compound, symmetry, case, functional, result
Ba2SrCa, P4mm, -, optB88-vdW, density of states within about 0.2 eV of the Fermi level 1.143 states/eV per atom; mean Fermi velocity 2.129 10⁵ m/s; elastic constant C11 11.45 GPa; elastic constant C12 12.78 GPa; elastic constant C13 7.92 GPa; elastic constant C33 13.15 GPa
VSi5C6, P3m1, -, HSE06 hybrid DFT, density of states within about 0.4 eV of the Fermi level 0.056 states/eV per atom; spin polarisation near the Fermi level 91.38 %; largest spin moment on one atom 0.857 μB
intermetallic Ir3In2Al, P4/mmm, ε_biax = +3.6% in the (001) plane, r2SCAN meta-GGA, "density of states within about 0.2 eV of the Fermi level 0.325 states/eV per atom; energy relative to the unstrained cell 30.29 meV/atom; mean in-plane stress, positive in tension 7.226 GPa"
Ruddlesden-Popper strontium orthotitanate, I4/mmm, ε_biax = +1.5% in the (110) plane, HSE06 hybrid DFT, "theoretical smallest direct gap 3.699 eV; energy relative to the unstrained cell 4.789 meV/atom; mean in-plane stress, positive in tension 3.963 GPa"